At the r²SCAN level, cubic MnFe$_{3}$ (Pm-3m, no. 221) shows an electronic density of states near the Fermi level (within about 0.2 eV) of 0.631 states/eV per atom, a Fermi velocity averaged over the Fermi surface of 4.196 10⁵ m/s, an electron spin polarization in an energy window around E$_{F}$ of -53.33 % and a max. atomic spin moment m$_{s}$ of 3.615 μB.